Computed values

| Formula | Symmetry | lab value | Theory | Remark | Formation energy [eV/atom] |
|---|---|---|---|---|---|
| BaO6SnTi2 | P4/mmm | - | PBE | doubtful: it includes the strain energy of another functional's geometry | -2.6 |
| IrMnO6Sr2 | P2_1/c | - | PBE+U | - | -2.3 |
| In2AlGaN2As2 | Fmm2 | - | r2SCAN | doubtful: it includes the strain energy of another functional's geometry | -0.2 |
| GeLi6S8W | P-42m | - | PBEsol | - | -0.9 |
| Cu2H2Th | P6/mmm | - | r2SCAN | - | -0.3 |
| CrN2Zr | P-6m2 | - | r2SCAN+rVV10 | - | -1.1 |
| Cr2Lu12Sn3 | I4/mmm | - | PBE | - | -0.2 |
| CuMgS2 | P-4m2 | - | PET-OMat-S (machine-learned potential) | - | -0.7 |
| orthorhombic CoTe2 | Pnnm | formation enthalpy = -19.5 kcal/mol (measured at 603-723 K, corrected to 298 K with estimated heat capacity change, emf cell) | LAK | doubtful: it includes the strain energy of another functional's geometry | 0.1 |
| NiPS3 | C2/m | - | PBE | doubtful: it includes the strain energy of another functional's geometry | -0.3 |
| Na2H3 | R-3c | - | r2SCAN | - | 0.3 |
| BaCaSn2O6 | Fm-3m | - | PBEsol | - | -2.2 |